Formula; Symmetry; Case; Functional; Result; experiment
Ta5Te2; I4/mmm, no. 139; ultrathin sheet, 1L; r²SCAN+D3(BJ)-ATM; WF 3.81 eV; -
rhombohedral BiAlO3; -; substitutional Ga on the Al site (GaAl), 1 out of 8; HSE06; "computed max. energy gap near EF 4.248 eV; computed energy gap between occupied and unoccupied states 4.248 eV"; -
ilmenite cadmium metastannate; -; substitutional Hf on the Sn site (HfSn), 1 out of 8; HSE06; "computed max. energy gap near EF 3.033 eV; computed energy gap between occupied and unoccupied states 3.033 eV"; undoped CdSnO3 (ilmenite, R-3): band gap = 3.07 eV
BaMgCu2; R-3m, no. 166; substitutional Pb on the Mg site (PbMg), 1 out of 8; PBEsol; substitutional energy -0.17 eV; -
PtCuAl; F-43m, no. 216; (110) facet, 8.2 Å thin film; r²SCAN+SOC; N(E) within ~0.2 eV of EF 0.388 states/eV per atom; -
Y5Sn3; P63/mcm, no. 193; substitutional Zn on the Sn site (ZnSn), 1 out of 12; r2SCAN; "lattice parameter a 8.924 Å; unit-cell parameter c 6.616 Å; average bond length at the dopant site (11 nearest neighbors) 3.313 Å; relative change in mean atomic volume -0.414 %"; -
Nb2MoGa2; P4/mbm, no. 127; (101) facet, 7.8 Å thin film; PBEsol+DMFT; computed bandgap energy 0.00 eV; -
Bi2MnNiO6; P21/c, no. 14; substitutional Sn on the Bi site (SnBi), 1 out of 8; r2SCAN; substitutional energy 0.00 eV; -